Computed values

* Sr3HfTiO7 in I4mm, -1.2% biaxial strain in the (001) plane: DFT (PBEsol) energy relative to the unstrained structure 4.250 meV atom⁻¹, avg. in-plane stress (+ = tension) -4.074 GPa
* Pb4SSeTe2 in Pmm2, +1.6% biaxial strain in the (010) plane, other dimensions held: GFN1-xTB (tight binding) energy relative to the unstrained structure 9.358 meV atom⁻¹, avg. in-plane stress (+ = tension) 3.147 GPa
* ordered NiGe₀.₁₂₅Si₀.₈₇₅ in Cm, +0.8% (001) biaxial strain: GFN1-xTB (tight binding) (remark: doubtful: it relaxed to a cell whose proportions differ from the given one's by over 8%) energy relative to the unstrained structure 0.453 meV atom⁻¹, avg. in-plane stress (+ = tension) 0.392 GPa
* CoNi₄Si₁₀ in I4/m, -2% (001) biaxial strain: MACE-MPA-0 (machine-learned potential) energy relative to the unstrained structure 6.388 meV atom⁻¹, avg. in-plane stress (+ = tension) -3.874 GPa
* GeHfNZr in R3m, under uniaxial strain of +3% in the [0001] direction, other dimensions fixed: DFT (PBEsol) (remark: doubtful) energy relative to the unstrained structure 9.578 meV atom⁻¹
* thallium bismuth sulfide in R-3m, -0.75% (0001) biaxial strain: DFT (PBE) energy relative to the unstrained structure 0.765 meV atom⁻¹, avg. in-plane stress (+ = tension) -0.558 GPa
* ordered NbAs₀.₅P₀.₅ in Imm2, +1.5% [010]/[100] shear strain: DFT (PBEsol) energy relative to the unstrained structure 2.201 meV atom⁻¹, σ_shear 2.877 GPa
* Pd₂TiZn in P4/mmm, +3% (001) biaxial strain: PET-OMAD-S (machine-learned potential) energy relative to the unstrained structure 16.62 meV atom⁻¹, avg. in-plane stress (+ = tension) 6.358 GPa
* dititanium carbide in Fd-3m, +3% biaxial strain in (001), no Poisson relaxation: PET-OMat-S (machine-learned potential) energy relative to the unstrained structure 21.20 meV atom⁻¹, avg. in-plane stress (+ = tension) 7.825 GPa
* SiGe5N8 in Pm, +0.8% biaxial strain in the (001) plane: r2SCAN meta-GGA energy relative to the unstrained structure 1.741 meV atom⁻¹, avg. in-plane stress (+ = tension) 3.036 GPa
* InGaN2 in P-4m2, +4.5% uniaxial strain along [001]: DFT (PBEsol) energy relative to the unstrained structure 10.78 meV atom⁻¹, uniaxial normal stress (compression negative) 6.250 GPa
* ordered In₀.₅GaAl₀.₅O₃ in Cm, +1% (001) biaxial strain: DFT (PBE) energy relative to the unstrained structure 1.919 meV atom⁻¹, avg. in-plane stress (+ = tension) 2.918 GPa
* rutile TiO2 in P42/mnm, -0.5% biaxial strain in the (001) plane: DFT (PBEsol) energy relative to the unstrained structure 0.723 meV atom⁻¹, avg. in-plane stress (+ = tension) -1.868 GPa
* 3C-germanium carbide, +2% biaxial strain in (001), no Poisson relaxation: MACE-MPA-0 (machine-learned potential) energy relative to the unstrained structure 12.48 meV atom⁻¹, avg. in-plane stress (+ = tension) 7.838 GPa
* Ce₃O₈Zr in C2/m, +0.75% (100) biaxial strain: DFT (PBEsol) energy relative to the unstrained structure 1.098 meV atom⁻¹, avg. in-plane stress (+ = tension) 1.887 GPa
* ordered Ba₀.₅Sr₀.₅HfO₃ in P4/mmm, -0.75% (001) biaxial strain: DFT (PBEsol) (remark: doubtful) energy relative to the unstrained structure 2.247 meV atom⁻¹
* WMoSSe3 in P3m1, -1% biaxial strain in the (0001) plane: GFN1-xTB (tight binding) energy relative to the unstrained structure 2.144 meV atom⁻¹, avg. in-plane stress (+ = tension) -1.893 GPa
* Co₃Pd₂ in R-3m, +1.6% biaxial strain in (001), no Poisson relaxation: DFT (PBEsol) (remark: doubtful) energy relative to the unstrained structure 9.659 meV atom⁻¹
* Nb₂W₅ in C2/m, -0.5% (010) biaxial strain: MACE-MPA-0 (machine-learned potential) energy relative to the unstrained structure 1.256 meV atom⁻¹, avg. in-plane stress (+ = tension) -2.449 GPa
* germanium selenide, 2D sheet, in-plane εxx = εyy = +3%: DFT (PBEsol) energy relative to the unstrained structure 12.91 meV atom⁻¹, average in-plane stress (tensile positive) 1.695 N/m
* Mn2Fe5 in R-3m, +3% uniaxial strain along [0001]: MACE-MPA-0 (machine-learned potential) energy relative to the unstrained structure 6.030 meV atom⁻¹, uniaxial normal stress (compression negative) 5.737 GPa
* CuPt-ordered Ga2PAs in R3m, +2% uniaxial strain along [11-20], other dimensions held: PET-OMAD-S (machine-learned potential) energy relative to the unstrained structure 3.324 meV atom⁻¹, uniaxial normal stress (compression negative) 2.485 GPa
* C₂HfSi in P6₃mc, +0.5% (10-10) biaxial strain: SevenNet-0 (machine-learned potential) energy relative to the unstrained structure 0.574 meV atom⁻¹, avg. in-plane stress (+ = tension) 1.432 GPa
* LaGaO3 in Imma, -2.4% biaxial strain in the (010) plane, other dimensions held: PET-MAD-S 1.6 (machine-learned potential) energy relative to the unstrained structure 19.14 meV atom⁻¹, avg. in-plane stress (+ = tension) -11.51 GPa